At the optB88-vdW//rev-vdW-DF2 level, the surface dissociation step CH₂CCH* + * → CHCCH* + H* on Hf/N-terminated HfN(100) (remark: not checked against measurements) shows a ΔE of reaction with adsorbates at infinite separation of 0.11 eV.
According to rev-vdW-DF2, C6H6 adsorbed on Ir(100) (remark: this method missed its lab check) has an Ead (negative = bound) of -3.11 eV and a formation energy relative to CH₄(g) and H₂(g) of 3.25 eV.
According to PW6B95-D3(BJ)//ωB97X-D3(BJ), the gas-phase metathesis of Sn(CH₃)₄ with SiH₃N(CH₃)₂ to form Sn(N(CH₃)₂)(CH₃)₃ and SiH₃CH₃ (remark: not checked against measurements) has an enthalpy of the singlet transition state relative to the separated reactants at 298 K of 158.2 kJ/mol.
According to binary-encounter-Bethe (BEB) theory on G0W0 levels//ωB97X-D3(BJ), gaseous CF3CH2OCF2CHF2 (name: 1,1,2,2-tetrafluoroethyl 2,2,2-trifluoroethyl ether) (remark: not checked against measurements) has a 15 eV total electron ionisation (EI) cross-section of 0.184 Å², a 20 eV total electron ionisation (EI) cross-section of 1.97 Å², a 30 eV total electron ionisation (EI) cross-section of 6.94 Å², a 50 eV total electron ionisation (EI) cross-section of 12.7 Å², a 70 eV total electron ionisation (EI) cross-section of 15.2 Å² and a 100 eV total electron ionisation (EI) cross-section of 16.4 Å².
At the r2SCAN ΔSCF on r2SCAN+rVV10 geometries level, a C atom (bonded to 3 H and C) of intact adsorbed C2H5 on bare Cu(111) (coverage 1.14 per nm²) (remark: not checked against measurements) shows an EB(C 1s) + Φ(adsorbate-free surface) − EB(C 1s of C bonded to 4 H in gas-phase CH₄) of -1.61 eV, a C 1s binding-energy shift excluding final-state relaxation, with the pre-adsorption surface work function added (reference: C bonded to 4 H in gas-phase CH₄) of 1.37 eV and a final-state (FS) term of the C 1s CLS (ref. C bound to 4 H in CH₄ gas, adsorbate-free surface WF added) of -2.98 eV.
At the DD-PBE0 on HSE06 geometries level, the Li-vacancy pair (LiMg–VO) in MgO (magnesia) (charge 0, spin 1/2, about C4v symmetry, nucleus: O with 6 Mg at 2.09 to 2.11 Å, 6.33 Å from the atom with the most spin, mean of 4 alike) shows an isotropic ¹⁷O hyperfine constant A_iso of -1.05 MHz, an axial component of the ¹⁷O hyperfine tensor, (A∥ − A_iso)/2 of -0.12 MHz, a ¹⁷O quadrupole coupling constant of -0.07 MHz and an integrated spin magnetization in the atom's Voronoi volume of 0.001 electrons.
According to detailed balance with unit sticking on rev-vdW-DF2, Al(C2H5)2F adsorbed on Al-terminated NiAl(100) (remark: this method missed its lab check on binding energies; some starts fell apart, so it may be short-lived) has a lg(k_des/s⁻¹) at T = 200 °C of -3.5, a lg(k_des/s⁻¹) at T = 300 °C of 0.3 and a lg(k_des/s⁻¹) at T = 400 °C of 3.0.
According to HISS, N on Si's site next to Se on Si's site in diamond cubic Si (Fd-3m) (net spin 0 μB at charge +1 and 1 μB at charge 0) (remark: depends on the cell's size; this method missed its lab check) has a (+1/0) level relative to the valence band maximum of 1.36 eV and a (+1/0) level's depth below the conduction band minimum of 0.07 eV.
At the RPBE//rev-vdW-DF2 level, the surface reaction TaBr(a) → Ta(a) + Br(a) over Al-terminated Al₃Ta(110) precovered by Al at 6.5 per nm² (1.4 nm² cell) (remark: this method puts whole depositions too far uphill; an adsorbed state may be short-lived) shows a ΔE of reaction with adsorbates at infinite separation of 0.90 eV.
According to r2SCAN+rVV10 on rev-vdW-DF2 geometries, an ordered monolayer of the carboxylic acid C13H23F3O2 (R-COOH → RCOO* + ½ H2, R = 12,12,12-trifluorododecyl) on bare W(110) (3.54 molecules per nm², 1 per cell) (remark: not checked against measurements) has a bare-substrate work function of 5.02 eV.
According to r²SCAN, a Zn atom (bonded to 4 O; 3.26 Å from the defect) at an O vacancy (charge 0; the missing O was bonded to 2 In and 2 Zn; nearest metals Zn at 2.1 Å, Zn at 2.2 Å, In at 2.3 Å, In at 2.6 Å and Zn at 3.3 Å) in a-In-Zn-O (cation ratio In:Zn = 1:2) (remark: such values missed their lab check; a learned potential made the glass) has a C_Q(⁶⁷Zn) of 28.7 MHz and a quadrupolar asymmetry parameter ηQ of 0.64.
At the binary-encounter-Bethe (BEB) theory on G0W0 levels//ωB97X-D3(BJ) level, gaseous Ni(OMe) (name: methoxonickel) (remark: not checked against measurements) shows a Maxwellian electron-impact ionization rate coefficient at Te = 2 eV of 4.3e-16 m³/s, a Maxwellian electron-impact ionization rate coefficient at Te = 3 eV of 2.7e-15 m³/s, a Maxwellian electron-impact ionization rate coefficient at Te = 5 eV of 1.5e-14 m³/s and a Maxwellian electron-impact ionization rate coefficient at Te = 10 eV of 6.7e-14 m³/s.
At the r²SCAN level, cubic InAs (indium(III) arsenide) (No. 216) (under a constant hydrostatic pressure of 8 GPa, in tension along [100], other stresses relaxed, stress and strain counted from the hydrostatic state) (remark: past the first instability in r2SCAN) shows a length of the most stretched In–As bond at 32.5% tensile strain of 2.689 Å.
According to LAK on r2SCAN geometries, an O atom (bonded to 1 In, 1 Ga and 1 Zn; 3.54 Å from the defect) at interstitial H (charge -1; as H on metal; nearest metals Ga at 1.6 Å, Zn at 2.2 Å, Zn at 2.6 Å, Ga at 3.1 Å and Ga at 3.2 Å) in amorphous In-Ga-Zn-O (In:Ga:Zn = 1:2:1) (remark: such values missed their lab check; a learned potential made the glass; usually not the lowest form at this charge; includes a lasting rearrangement of the glass) has a ¹⁷O QCC (C_Q) of 5.71 MHz.
According to a collision-limit estimate on r2SCAN-D4//PBE0-D3(BJ), the gas-phase reaction LaCp2(vinyl) → LaCp2 + vinyl (remark: not checked against measurements) has a log10(k∞,max/s⁻¹) at 200 °C of -14.0, a log10(k∞,max/s⁻¹) at 300 °C of -8.2 and a log10(k∞,max/s⁻¹) at 400 °C of -4.1.
According to DD-PBE0 on HSE06 geometries, the As-F pair (As_N–Fᵢ) in GaN (gallium(III) nitride) (charge 0, spin 1/2, about Cs symmetry, nucleus: Ga with 3 N at 1.93 to 1.95 Å, 1 F at 2.15 Å and 1 As at 2.40 Å, 2.4 Å from the atom with the most spin) (remark: this charge is never the stable one; the isotropic part lacks core polarization) has a ⁶⁹Ga isotropic hyperfine coupling of 31.5 MHz and a ⁶⁹Ga anisotropic hyperfine parameter b (A∥ = a + 2b) of 21.6 MHz.